| compound | case | theory | remark | cation interlayer relaxation Δd_1,2 vs. bulk (counted from the surface inward, top and bottom averaged) [%] | cation interlayer relaxation Δd_2,3 vs. bulk (counted from the surface inward, top and bottom averaged) [%] |
|---|---|---|---|---|---|
| a free-standing (001) film of 5 cation layers cut from antipolar orthorhombic (Pbca) HfO2 | indexed on a 10.0 × 5.2 × 5.0 Å cell, bare | r2SCAN+rVV10 | this method missed its lab check | -9.8 | 1.9 |